Crystal	Symmetry	Theory	Surface formation energy [J m-2]
V4P3 (001)	Cmcm	DFT-r2SCAN	2.0
CaAg2Bi2 (112)	P4/nmm	r2SCAN+rVV10	0.6
Y3ZnC3 (210)	Pmma	r2SCAN+D4	1.1
W3Al (310)	Pm-3n	DFT-r2SCAN	3.3